DFT results

MnCo3Al4 (space group P4/mmm), neutral v_Co (site 2 of 2), 32-atom host supercell by DFT-r2SCAN (remark: doubtful) -> density of states within about 0.4 eV of the Fermi level 0.396 states/eV per atom, spin polarisation near the Fermi level -9.36 %, net spin moment of the cell 8.189 μB, largest spin moment on one atom 2.921 μB
HfTiNbSn, (110) film, about 12 Å thick by DFT-PBEsol -> work function 4.47 eV
Zr2NbPd (space group P4/mmm), neutral Zr-on-Pd antisite, 32-atom cell by DFT-PBEsol -> density of states within about 0.4 eV of the Fermi level 0.979 states/eV per atom
SnF3 (space group Fm-3m) by DFT-r2SCAN -> volume 20.6 Å³ per atom
In5Se(010) (space group Cm), film thickness 3.8 Å by SOGGA (remark: doubtful: it includes the strain energy of another functional's geometry) -> surface energy 0.50 J/m²
Sc4AgIn2Ga(10-10) (space group R-3m), film thickness 7.0 Å by DFT-HSE06 -> density of states within about 0.2 eV of the Fermi level 0.464 states/eV per atom
CuCoS2, (11-20)-oriented film, approximately 12 Å thick, indexed in the unit cell of the ordered structure by DFT-PBEsol -> lattice constant a 5.748 Å, lattice constant b 6.790 Å, mean distance to the nearest neighbour 2.139 Å, height between the outermost atoms 9.890 Å
LiSrCuF6 (space group P312), O_F, on 1 of 18 sublattice sites by v2-sregTM -> net spin moment of the cell 7.011 μB, largest spin moment on one atom 1.156 μB
RuPt (space group P4/mmm) by TM -> density of states within about 0.4 eV of the Fermi level 1.349 states/eV per atom
Ca2RhPt3Sn4 (space group P-4m2), neutral v_Ca, 30-atom host supercell by DFT-HSE06 -> density of states within about 0.4 eV of the Fermi level 0.365 states/eV per atom
LaScGa6 (space group P4/mmm) by DFT (LDA) -> density of states within about 0.4 eV of the Fermi level 0.432 states/eV per atom
Cs2TlSb(100) (space group Imm2), film thickness 9.2 Å by DFT-r2SCAN -> ionization potential 1.88 eV
ScTi2Zn6 (space group P6/mmm) by DFT-PBEsol (remark: without LO-TO splitting) -> highest zone-center phonon frequency 263 cm⁻¹
Ti9Al3C2N (space group P-3m1) by mTASK -> density of states within about 0.4 eV of the Fermi level 0.683 states/eV per atom
Rb2Mn3S4 (space group Ibam), neutral O interstitial, 36-atom cell by DFT-HSE06 (remark: not the ground state) -> computed widest gap near the Fermi level 1.504 eV, computed gap between filled and empty levels 0.261 eV, net spin moment of the cell 58 μB, largest spin moment on one atom 4.481 μB
Mg4Ag3Sn(11-20) (space group R-3m), film thickness 4.7 Å by DFT-HSE06 -> work function 3.95 eV
CuAsO4 (space group I-4), Ag_Cu, on 1 of 4 sublattice sites by DD-RSH-CAM -> computed gap between filled and empty levels 3.564 eV
Rb2LiCdF6 (space group Fm-3m), K_Li, on 1 of 4 sublattice sites by DFT-r2SCAN -> lattice constant a 8.623 Å, mean distance from the doped site to its 6 nearest neighbours 2.311 Å, change in volume per atom 8.338 %
LaFe5Al7 (space group C2), Pb_Al (next to 7 Al, 6 Fe and 1 La), on 1 of 14 sublattice sites by MVS -> density of states within about 0.4 eV of the Fermi level 0.491 states/eV per atom, spin polarisation near the Fermi level -43.16 %, net spin moment of the cell 23.54 μB, largest spin moment on one atom 2.758 μB
AsSeCl (space group C2/m), 2D form, 1-layer slab by EV93 -> mean electron effective mass 0.57 electron masses
La2CoCuO6 (space group R-3) by DFT-PBEsol -> transverse speed of sound in a polycrystal 2.718 km/s, elastic Debye temperature 407.5 K
LaPt6Ge3Si (space group P-6m2), Au substituting for Pt (11-fold site), 1 in 18 by DFT-HSE06 -> density of states within about 0.4 eV of the Fermi level 0.309 states/eV per atom
Ru3Co6Cu5 (space group P3m1) by PET-OMat-S (machine-learned potential) -> elastic constant C44 65.34 GPa, Poisson's ratio (Hill average) 0.300
TiVO3 (space group R3c) by AM05 -> largest spin moment on one atom 1.857 μB